{"compound": "In17NbSe27", "space_group": "P1", "method": "DFT (r2SCAN)", "theoretical Eg [eV]": 0.00}
{"compound": "GeSe2Sr", "space_group": "P2_1/c", "method": "hybrid DFT (HSE06)", "theoretical Eg [eV]": 1.98}
{"compound": "HgMg2Te3", "space_group": "Cc", "method": "G0W0 with spin-orbit coupling", "theoretical Eg [eV]": 2.27}
{"compound": "GeSnTb", "space_group": "Cmcm", "method": "DFT (r2SCAN)", "remark": "4f levels left out", "theoretical Eg [eV]": 0.00}
{"compound": "Mg2GaAsN4", "space_group": "Pmn21", "system": "start: r²SCAN", "method": "GW (G0W0@r2SCAN)", "theoretical Eg [eV]": 4.02}
{"compound": "Br6Cs2O18Pd", "space_group": "R-3", "method": "hybrid DFT (HSE06)", "theoretical Eg [eV]": 3.45}
{"compound": "N4Te6", "space_group": "F-43m", "system": "spin polarisation off", "method": "r2SCAN+rVV10", "theoretical Eg [eV]": 0.00}
{"compound": "Ag2CdGeS2Te2", "space_group": "C2", "method": "evGW0", "theoretical Eg [eV]": 1.22}
{"compound": "O8SnTi3", "space_group": "Immm", "method": "G0W0 with spin-orbit coupling", "theoretical Eg [eV]": 3.46}
{"compound": "CPbZr2", "space_group": "P6_3/mmc", "method": "r2SCAN+rVV10", "theoretical Eg [eV]": 0.00}
{"compound": "FeGaLa2O6", "space_group": "P2_1/c", "method": "r2SCAN+U", "theoretical Eg [eV]": 2.73}
{"compound": "BaYCuS3", "space_group": "Cmcm", "method": "hybrid DFT (HSE06)", "theoretical Eg [eV]": 2.09}